Formula; Symmetry; Functional; Result
Ge7Sn; P-43m; r2SCAN meta-GGA; mean atomic volume 24.3 Å³/atom
YRu2BP; Cmcm; MACE-MPA-0 (machine-learned potential); enthalpy of formation -0.73 eV/atom